r2SCAN predicts that Sc₃Ag₄Ge₂Si₂ (space group Immm) has a Sc 3d partial density of states at the Fermi level per eV per Sc atom of 0.48, an Ag 4d partial density of states at the Fermi level per eV per Ag atom of 0.055, a Ge 4s partial density of states at the Fermi level per eV per Ge atom of 0.009, a Ge 4p partial density of states at the Fermi level per eV per Ge atom of 0.10 and a Si 3p partial density of states at the Fermi level per eV per Si atom of 0.24.
r2SCAN+rVV10 gives SrAg₂Sb₂ (space group P4/nmm) an interband contribution to ε_2 at 0.5 eV of 31, an interband contribution to ε_2 at 0.75 eV of 18, an interband contribution to ε_2 at 1 eV of 7.5, an interband contribution to ε_2 at 1.25 eV of 5.0, an interband contribution to ε_2 at 1.5 eV of 3.8 and an interband contribution to ε_2 at 2 eV of 9.0.
r2SCAN predicts that TmAu₄ (space group I4/m) has a formation energy per atom of -0.7 eV per atom.
r2SCAN+U shifted to the HSE06 gap gives NaLiMnO₃ (space group C2/m) a long-wavelength index of refraction of 2.13, an electronic contribution to the dielectric constant of 4.54, an index of refraction at 589 nm of 2.22, a long-wavelength birefringence of 0.184, a birefringence at 589 nm of 0.218 and an Abbe's number of 16.
r2SCAN+U predicts that Cu₃BrF₄ (space group P1̄) has a magnetic moment per atom of 0.0 μ_B/atom.
r2SCAN+rVV10 predicts that RaEuTe₂ (space group R3̄m) has a magnetic moment on the europium atom of 6.91 μ_B and a magnetic moment on the tellurium atom of -0.04 μ_B.
HSE06 gives Sr₂La₂CoW₂O₁₂ (space group R3̄m) a largest sphere-integrated Co moment magnitude of 2.60 μ_B.
r2SCAN gives CsIn(HPO₄)₂ (space group P1̄) a C24 of -14.0 GPa, a C25 of 0.8 GPa, a C26 of 6.6 GPa, a C34 of -6.3 GPa, a C35 of 3.3 GPa and a C36 of -0.7 GPa.
r2SCAN gives EuZn₅ (space group P6/mmm) a L* (CIELAB colour) of 80, an a* value of 3, a b* of -4 and a chroma C* of 5.
r2SCAN+rVV10 predicts that C₁₂H₁₉Cl₂N₃OPd (space group P1̄) has a carbon 2p occupation number per atom of 2.9, a centre of gravity of the occupied C 2p states with respect to the top of the valence band of -4.89 eV, an oxygen 2p occupation number per atom of 4.8, a centre of gravity of the occupied O 2p states with respect to the top of the valence band of -3.72 eV, a chlorine 3p occupation number per atom of 5.5 and a centre of gravity of the occupied Cl 3p states with respect to the top of the valence band of -1.71 eV.
HSE06 predicts that Pd3RhO6 (space group Cmmm) has a largest sphere-integrated Rh moment magnitude of 0.63 μ_B.
r2SCAN predicts that Hf₂ZrGa₂ (space group P4/mbm) has a Hf 5d partial density of states at the Fermi level per eV per Hf atom of 0.85, a Zr 4d partial density of states at the Fermi level per eV per Zr atom of 1.08, a Ga 4s partial density of states at the Fermi level per eV per Ga atom of 0.007 and a Ga 4p partial density of states at the Fermi level per eV per Ga atom of 0.20.
r2SCAN predicts that ZrPt₂Au (space group I4/mmm) has a shear modulus of 85.7 GPa, an E of 227 GPa, a lateral contraction ratio ν of 0.32, a D_calc of 16.7 g/cm^3, a modulus of hydrostatic compression of 213 GPa and an A^U of 0.43.
r2SCAN predicts that Ca₂Au₂Al₆Si₃ (space group I4mm) has a real part of the dielectric function at 633 nm of 4.7 and an imaginary part of the dielectric constant at a wavelength of 633 nm of 23.
r2SCAN gives AuSb₂Se (space group Pmmm) a V_zz(Se) of -8.68 ×10²¹ V/m² and an EFG asymmetry (Se) of 0.65.
r2SCAN+rVV10 gives C₂₈H₂₆N₂Te₂ (space group P1̄) an energy above hull (E_hull) of 199 meV/atom, a cohesive energy of 4.98 eV per atom, a D_calc of 1.83 g/cm^3 and a formation energy per atom including spin-orbit coupling of 0.038 eV per atom.
r2SCAN predicts that RhPdZn2 (space group Fm-3m) has a minimum palladium–zinc bond distance d_min of 2.60 Å and a minimum rhodium–zinc bond distance d_min of 2.60 Å.
GW (G0W0 from r2SCAN) gives MgScInS4 (space group Imma) a calculated VBM–CBM gap of 2.3 eV.
r2SCAN gives Ba2Zn3In (space group Fmmm) a mean Bader effective charge Q_B of Ba of 1.21 e, a mean Bader effective charge Q_B of Zn of -0.52 e and a mean Bader effective charge Q_B of In of -0.86 e.
r2SCAN+rVV10 predicts that RuHBrCl₆ (space group C2) has an electron effective mass m* of 9.80 m₀.
r2SCAN+rVV10 predicts that Y₆WTe₂ (space group P6̄2m) has a DOS at the Fermi level of 0.80 per eV per atom.
r2SCAN gives Ni2Pt3Zn (space group P4/mmm) an absolute value of the nuclear quadrupole coupling constant of zinc of 8.86 MHz and a highest nuclear quadrupole resonance frequency of zinc of 2.66 MHz.
r2SCAN predicts that SrPd₂SiP (space group I4mm) has a Sr 4d partial density of states at the Fermi level per eV per Sr atom of 0.32, a Pd 4d partial density of states at the Fermi level per eV per Pd atom of 0.34, a Si 3p partial density of states at the Fermi level per eV per Si atom of 0.46 and a P 3p partial density of states at the Fermi level per eV per P atom of 0.28.
r2SCAN gives AuZn (space group P213) a DOS at E_F with SOC of 0.27 per eV per atom.